Simulation summary

According to LDA, a Sn_Te center in tetragonal AgAlTe₂ (silver aluminium telluride) (I4̄2d) (1/16 substitution) (remark: doubtful: it includes the strain energy of another functional's geometry) has a substitution energy of 2.01 eV.
According to r2SCAN, the (100) surface plane of tetragonal BaCrO₄ (barium chromate) (I4₁/amd) (3.9 Å thick layer) has a theoretical band gap of 3.08 eV. Experiment gives bulk BaCrO4 (Pnma) a band gap of 2.6 eV.
According to HSE06+D3, monoclinic Sb₂SSeTe (Cm) has a lattice constant a of 20.33 Å, a lattice constant b of 4.032 Å, a lattice constant c of 13.49 Å, a density of 5.652 g/cm³, a mean distance to the nearest neighbour of 2.709 Å and a β of the conventional cell of 129.8 °.
According to WC, Fe4GaAl3 (Pmmm) has an energy of formation of -0.25 eV/atom.